First-principles data

tetragonal Ti3Pt4 (space group I4/mmm) by PET-OMat-S (machine-learned potential) => B_0 173 GPa
tetragonal LiCa2SbO (space group P4/mmm) by DFT (PBEsol) => B_0 61 GPa
triclinic Li2Na2ZrS3Se (space group P1) by DFT (PBEsol) (remark: doubtful: it relaxed to a cell whose proportions differ from the given one's by over 8%) => B_0 11 GPa
rhombohedral Cu2SnCl6 (space group R3) by PET-OMAD-S+D3(BJ) (machine-learned potential) => B_0 23 GPa
tetragonal NbTiSi (space group I4/mmm) by PET-MAD-S 1.6 (machine-learned potential) => B_0 161 GPa
TiTaNb2 (space group Pmmm) by DFT (PBEsol) => B_0 171 GPa
NaLi3H4Se4 (space group C2) by DFT (PBEsol) => B_0 16 GPa
orthorhombic Zr6Cr3Ir2Pd (space group Cmmm) by SevenNet-0 (machine-learned potential) => B_0 206 GPa